Computed values

## CoSi2 (space group Fm-3m), interstitial O, having pushed one Co off its site
PBEsol + defect scattering theory results
remark: not checked against measurements; less reliable, as a host atom has left its site; another form may be the real one; another form has nearly the same energy
residual resistivity in the dilute limit: 25.9 μΩ cm per at.%